Calculated properties

Compound  Space group  Functional  Formation energy [eV per atom]
Pt-Ag compound Pt5Ag  P4/mmm, no. 123  vdW-DF-C09  0.01